Simulation summary

compound; case; method; remark; thermodynamically stable charge state for all Fermi levels in the In0.5Ga0.5As gap [e]
Ga at the Al site near the cation-terminated In0.5Ga0.5As(001) interface with Al2O3 on top; 3.3 Å into the amorphous Al2O3 from interface 2, the lower cation-terminated (001) face of In0.5Ga0.5As against Al2O3, at a site bonded to 5 O; TASK; "one site in one model; shallow levels aren't counted; includes a wider rearrangement of the stack"; 0.00